Simulation summary

When adsorbed CN on the Ni-terminated (100) surface of δ-Ni₂Si (axis setting b < a < c) (simulation cell of 1.05 nm² in the surface plane) is calculated with RPBE//rev-vdW-DF2 (remark: not checked against measurements), the mean formation energy per adsorbate (1.0 per nm², against CH4(g), NH3(g) and H2(g)) is 2.44 eV, the mean formation energy per adsorbate (1.9 per nm², against CH4(g), NH3(g) and H2(g)) is 2.48 eV, the mean formation energy per adsorbate (2.9 per nm², against CH4(g), NH3(g) and H2(g)) is 2.74 eV, the mean formation energy per adsorbate (3.8 per nm², against CH4(g), NH3(g) and H2(g)) is 2.89 eV, the mean formation energy per adsorbate (4.8 per nm², against CH4(g), NH3(g) and H2(g)) is 2.96 eV and the mean formation energy per adsorbate (5.7 per nm², against CH4(g), NH3(g) and H2(g)) is 3.05 eV.

We ran r2SCAN on r2SCAN+rVV10 geometries on a surface Ir atom (bonded to 9 Ir, and to F of the adsorbate; 1.2 Å below the adsorbate-free surface's top heavy atom; one of 2 alike) beside intact adsorbed MoF6 on Ir(111), with a quarter layer of O in fcc hollows (2×2) (coverage 0.98 per nm²) (remark: partly dissociated, with a bond stretched by over 18%; a bond of the surface opens) and found that its Bader charge of Ir (ground state) is 0.26 e, its Bader charge of Ir (with the core hole, counting its charge) is 0.08 e and its range of the initial-state Ir 4f7/2 shifts over the like atoms (highest less lowest) is 0.23 eV.

We ran r2SCAN+rVV10 on the reaction C2H2(g) → C2H2* (addition to dangling bonds; one C atom bonds to each site) at an atom of a step's edge and a top atom bonded to it (bare C and bare Si) on stepped 4H-SiC(0001) surface with bilayer steps, H-terminated except at the reaction site (2.62 nm² slab cell) and found that its zero-point correction to the activation barrier (from the adsorbed state) is -0.02 eV, its zero-point correction to the transition-state energy (relative to the separated reactants) is 0.03 eV, its zero-point correction to the adsorption energy before reaction is 0.04 eV and its zero-point correction to the reaction energy (from the separated reactants to the product) is 0.17 eV.

We ran DFT (r2SCAN) on a Ga atom (bonded to 6 O; 2.77 Å from the defect) at interstitial H (charge +1; as a hydroxyl; nearest metals Ga at 2.4 Å, In at 2.7 Å, Ga at 2.8 Å, In at 2.9 Å and In at 3.1 Å) in amorphous InGaO_x (In/Ga = 1/1) (remark: not checked against measurements; a learned potential made the glass; includes a lasting rearrangement of the glass; without the cell's charged background, about 0.2 eV higher per unit of positive charge; with the core hole its sign may differ) and found that its initial-state Ga 1s binding-energy shift (relative to its element's mean in the defect-free film) is 0.13 eV and its initial-state Ga 1s binding-energy shift (relative to the same atom without the defect) is 0.29 eV.

We ran HSE06 on r2SCAN geometries on an O atom (bonded to 2 In and 1 Ga at 1.82 to 2.23 Å) in InGaZnO₄ (amorphous, low density, 5.24 g/cm³) (pristine structure from quench run 3) (remark: such values missed their lab check; a learned potential made the glass; the sign means little, as η is near 1) and found that its quadrupole coupling C_Q of ¹⁷O is 4.86 MHz.

We ran rev-vdW-DF2 on the reaction cyclo[C(CH3)CH2CH2CH2CH2]* → cyclo[C(CH3)CH2CH2CH2CH]* + H* on Rh(211) (remark: not checked against measurements) and found that its reaction energy (each species adsorbed separately) is -0.68 eV.

We ran r2SCAN+rVV10 on Al-doped polar orthorhombic HfO₂ (Pca2₁) with Al on 6.25% of cation sites and charge-compensating vacancies on 1.56% of O sites (in-plane lattice fixed to the polar phase's (001) plane at +3% biaxial strain, most stable orientation of this phase, one Hf₃₀Al₂O₆₃ special quasirandom structure) and found that its volume per cation site is 34.04 Å³ and its mean in-plane stress (positive if tensile) is 7.6 GPa.

We ran r2SCAN+rVV10 on the reaction Si-H* + MoOCl4 → Si-MoOCl3* + HCl (ligand exchange on a hydrogen-ended surface) on H-terminated Si(100)-(2×1) with one H per dimer atom (1.18 nm² slab cell) (remark: not checked against measurements; a higher saddle may lie on the way; the path was followed in a higher electronic state) and found that its transition-state energy (relative to the separated reactants) is 0.34 eV and its reverse barrier (from the adsorbed products) is 0.43 eV.

When RuO4 adsorbed on a full inhibitor layer of (dimethylamino)dimethyl(octyl)silane (bound by SiMe2(nOct)(NMe2) → SiC12H28N* + ½ H2; 1.3 per nm²), less one molecule per cell, on bare Cu(111) (1.48 nm² cell) is calculated with transition-state theory on r2SCAN+rVV10 (remark: not checked against measurements; with estimated vibrations), the Arrhenius activation energy of molecular desorption (250 °C) is 3.91 eV, the log10 of the prefactor of molecular desorption in s⁻¹ (250 °C) is 17.0, the log10 of the rate constant of molecular desorption in s⁻¹ (150 °C) is -29.6, the log10 of the rate constant of molecular desorption in s⁻¹ (250 °C) is -20.6 and the log10 of the rate constant of molecular desorption in s⁻¹ (350 °C) is -14.6.

We ran HSE06 on r2SCAN geometries on InGaZnO₄:Nb (R3m, 25% substitution on the Zn site, [Nb] = 3.1×10²¹ cm⁻³) (Ga and Zn on separate crystal planes, periodically arranged neutral dopants, cell fixed to the undoped r2SCAN one, spin-orbit interaction omitted) (remark: not checked against measurements; one dopant per cell can't show mixed charge states) and found that its number of free electrons per dopant is 1.

We ran hybrid DFT (HSE06) on polar orthorhombic (Pca21) ZrO₂ with Nb on 6.25% of the cation sites and N on 3.12% of the anion sites (zero external stress, random alloy modelled by one Zr₃₀Nb₂O₆₂N₂ SQS) (remark: not checked against measurements) and found that its lattice constant a is 5.269 Å, its lattice constant b is 5.046 Å and its lattice constant c is 5.079 Å.

We ran LAK + Landauer transport on zinc replacing aluminum at a Σ5 (310)[001] symmetrical tilt boundary in CsCl-structured NiAl (with 3.86 solute atoms per square nanometre) (remark: the same calculation in r2SCAN missed its lab check on pure metals' clean boundaries; may not be converged) and found that its specific resistance added to the clean boundary's is -0.046 fΩ m², its specific resistance is 0.549 fΩ m², its mean electron reflection probability is 35.4 % and its Landauer conductance per area is 0.6447 ×10¹⁵ S/m².

We ran RPBE on the fcc Ir(111) / melt-quenched Ti₂ON (≈ 10 Å) / fcc Ir(111) trilayer (most stable of 3 small sampled cells, bottom-to-top order, close-packed rows aligned, the two electrodes aligned) (remark: the same calculation in r2SCAN missed its lab check; a learned potential made the glass) and found that its rigid work of separation (at the weakest rigid cut) is 2.92 J/m², its relaxed work of separation (at the weakest rigid cut) is 1.20 J/m², its rigid work of separation (between the lower Ir and the Ti2ON) is 4.62 J/m² and its rigid work of separation (between the Ti2ON and the upper Ir) is 4.61 J/m².

When a Zn atom (neighbours O at 1.91, 1.99 and 2.00 Å; H at 1.62 Å; nearest metal In at 3.01 Å; 1.62 Å from the defect) at an O vacancy holding one H (charge -1; as H on metal; the missing O was bonded to 2 In and 1 Zn; nearest metals Ga at 1.1 Å, Zn at 1.8 Å, Zn at 2.0 Å, In at 3.3 Å and Zn at 3.4 Å) in amorphous In-Ga-Zn oxide (In:Ga:Zn = 3:1:1) is calculated with LAK on r2SCAN geometries (remark: such values missed their lab check; a learned potential made the glass; it may ionize in a larger cell; metals trap two of the electrons, and in HSE06 such forms are almost never as stable as charge +1), the quadrupole coupling C_Q of ⁶⁷Zn is 15.8 MHz and the field-gradient asymmetry η is 0.49.

When gaseous SiH3(OAc) (name: (acetato)silane) is calculated with ωB97M-V//ωB97X-D3(BJ) (remark: the ion is at best metastable), the root-mean-square radius of the extra electron's orbital in the relaxed anion is 1.7 Å.

We ran DFT (r2SCAN) on mode I cleavage on (110) in RuSi [Pm-3m, no. 221] (cleaved between atomic layers 2.06 Å apart, each surface terminated by both Ru and Si) and found that its density of broken bonds is 66.7 per nm² and its longitudinal elastic stiffness along the plane's normal is 419 GPa.